Calculated properties

crystal; space group; method; heat of formation [eV/atom]
AgCsPH; Pnma; DFT (r2SCAN); -0.3